With DFT-PBEsol, we obtain for Hf2Zr3O10 (R-3m, no. 166) (at 2 GPa) a calculated E_gap of 3.42 eV.